Computed values

Au$_{3}$Pt on Al$_{2}$O$_{3}$
functional: r2SCAN meta-GGA
remark: a learned potential made the glass; this method failed a lab check: effective work function on HfO₂
EWF: 5.196 eV

crystalline Ir$_{3}$Au on HfO$_{2}$
functional: r2SCAN meta-GGA
remark: a learned potential made the glass
metal work function after separation from the dielectric: 5.485 eV
rigid work of separation: 1.338 J/m^2

Sr$_{3}$Ru on HfO$_{2}$
functional: r2SCAN meta-GGA
remark: a learned potential made the glass
metal work function after separation from the dielectric: 2.624 eV

Ru$_{3}$Nb on Al$_{2}$O$_{3}$
functional: r2SCAN meta-GGA
remark: a learned potential made the glass
metal work function after separation from the dielectric: 4.256 eV
rigid work of separation: 2.077 J/m^2

cubic CdS(110) on a cubic InAs(110) substrate
functional: r2SCAN+rVV10
remark: this method missed its lab check
conduction band step from InAs to CdS: 0.36 eV

P-4m2 AlGaAs2(100) [zincblende (110)] on F-43m GaP(110)
functional: HSE06 hybrid DFT
remark: not checked against measurements
valence band step from GaP to AlGaAs$_{2}$: 0.33 eV
conduction band step from GaP to AlGaAs$_{2}$: -0.12 eV

Si$_{0.8}$Nb$_{0.2}$O$_{1.8}$N$_{0.2}$ on top of GaN
functional: r2SCAN with hybrid band edges
remark: a learned potential made the glass
hole tunneling barrier: 1.197 eV

Si$_{0.9}$B$_{0.1}$O$_{1.19}$N$_{0.51}$ on top of 4H-SiC
functional: r2SCAN with hybrid band edges
remark: a learned potential made the glass; this method failed a lab check: barrier for electrons
electron tunneling barrier: 2.782 eV

cubic NaCl(100) on a tetragonal AlInP$_{2}$(001) [zincblende (100)] substrate
functional: r2SCAN+rVV10 with HSE06 band edges
valence band step from AlInP$_{2}$ to NaCl: -3.61 eV
conduction band step from AlInP$_{2}$ to NaCl: 0.89 eV

largely disordered LaRe on amorphous HfO2 with 2 O/nm² between them
functional: r2SCAN meta-GGA
remark: a learned potential made the glass; this method failed its lab check
EWF: 3.351 eV

orthorhombic HfSi$_{2}$(010) on top of pyrite-type PdSb$_{2}$(110)
functional: r2SCAN+rVV10
separation work: 2.46 J/m^2
shortest interatomic distance across the interface: 2.39 Å
work function of HfSi$_{2}$ minus that of PdSb$_{2}$: -0.39 eV

largely disordered Ca on Al$_{2}$O$_{3}$
functional: r2SCAN with HSE06 band edges
remark: a learned potential made the glass; doubtful
Schottky barrier height for holes: 5.438 eV

YIn in contact with H-terminated diamond(111)
functional: r2SCAN with HSE06 band edges
remark: this method failed its lab check
Schottky barrier height for electrons: 3.04 eV
Schottky barrier height for holes: 2.26 eV

I41/a SrMoO4(001) on F-43m CuBr(100)
functional: r2SCAN+rVV10
separation work: 0.52 J/m^2
shortest interatomic distance across the interface: 2.06 Å
interfacial dipole energy: -0.94 eV

Sn(100) coating on polar orthorhombic hafnia-structured HfO$_{2}$(100)
functional: r2SCAN+rVV10 with HSE06 band edges
Schottky barrier height for electrons: 1.77 eV

Er$_{3}$Si$_{5}$(11$\bar{2}$1)/Si(001) contact with P dopant atoms on interfacial Si sites, 0.42 x 10^14 cm^-2
functional: r2SCAN meta-GGA
remark: the reference site may not be converged; an idealized interface; this method failed its lab check
energy change on moving the impurity from bulk silicon to the interface: -1.09 eV
interface segregation energy with respect to a bulk-like site in Er$_{3}$Si$_{5}$: -0.51 eV

CsCl-type NdZn(100)/β-ThCl$_{4}$(001) interface
functional: r2SCAN+rVV10 with HSE06 band edges
remark: this method failed a lab check: a barrier's change between two metals on one substrate; 4f levels left out
Schottky barrier height for electrons: 0.46 eV
Schottky barrier height for holes: 4.62 eV

cubic LaPt$_{2}$(110)/rhombohedral SrCN$_{2}$(01$\bar{1}$2) interface
functional: r2SCAN+rVV10 with HSE06 band edges
remark: this method failed a lab check: a barrier's change between two metals on one substrate
Schottky barrier height for electrons: 1.75 eV
Schottky barrier height for holes: 2.66 eV

amorphous Al2Zr2O7 on Si
functional: r2SCAN meta-GGA
remark: a learned potential made the glass; this method failed its lab check
dielectric layer mass density: 4.207 g/cm³
ε$_{inf}$ (insulator): 3.596

YIr2 on AlGaN2(10-10)
functional: r2SCAN meta-GGA
interfacial energy: 1.16 J/m^2

hexagonal Zr$_{5}$Al$_{3}$C(10$\bar{1}$1)/SiC(110) (F$\bar{4}$3m) interface
functional: r2SCAN+rVV10 with HSE06 band edges
remark: this method failed a lab check: a barrier's change between two metals on one substrate
Schottky barrier height for electrons: 0.53 eV
Schottky barrier height for holes: 1.70 eV

crystalline Hf$_{3}$WC$_{4}$ on ZrO$_{2}$, with 7 O/nm² at the interface
functional: r2SCAN with HSE06 band edges
remark: a learned potential made the glass; doubtful
Schottky barrier height for holes: 4.135 eV

ZrSi2 on Ga2AsSb(001)
functional: r2SCAN with HSE06 band edges
remark: this method failed a lab check: a barrier's change between two contacts on one III–V crystal; this method failed a lab check: a barrier's change between two nitrides or other such compounds on Si or Ge
Schottky barrier height for electrons: 0.29 eV
Schottky barrier height for holes: 0.12 eV

Al$_{0.7}$Mg$_{0.3}$O$_{1.35}$ on top of GaN
functional: r2SCAN with hybrid band edges
remark: a learned potential made the glass; this method failed a lab check: barrier for electrons
electron tunneling barrier: 1.977 eV